r2SCAN with the gap of HSE06, with independent particles run on Fe2TiO5 in Cmc21 finished: imaginary part of the film's refractive index at 193 nm = 1.29, thin-film refractive index (n) at λ = 193 nm = 2.25, thickness for OD 3 at 193 nm = 81 nm